Computed values

compound	space group	method	remark	magnetization M [Bohr magnetons per atom]
NaSr2LaTe4	P4/nmm	DFT (r2SCAN)	-	0.00
Mg3B2N4	I2_13	DFT (r2SCAN)	-	0.00
Zr6HgCd	P4/mmm	r²SCAN+rVV10	-	0.00
Ti3VAl2C2	P3m1	DFT (r2SCAN)	-	0.00
Ag5Zn2Fe3O10	C2/m	PBE+U	-	0.20
La2Fe2Co12Pt3	R3m	DFT (r2SCAN)	-	1.40
GeV2O6	Pnnm	DFT (r2SCAN)	-	0.00
Eu2NiCuAs2	Imm2	DFT (r2SCAN)	-	2.24
YCo3OsB4	Pc	DFT (r2SCAN)	-	0.21
Tm2Pd2Pb	P4/mbm	DFT (PBE)	4f moments left out	0.00
Cr4Si2N7	P-3m1	DFT (r2SCAN)	-	0.00
Ba2TaN3	Cmc2_1	DFT (r2SCAN)	-	0.00
LuB2C2	I4/mcm	DFT (r2SCAN)	-	0.00
NH4HPCl3	P-1	r²SCAN+D4	-	0.00
ScZnIn	P6_3mc	DFT (r2SCAN)	-	0.00
Nb4SiTe4	I4/mmm	r²SCAN+rVV10	-	0.00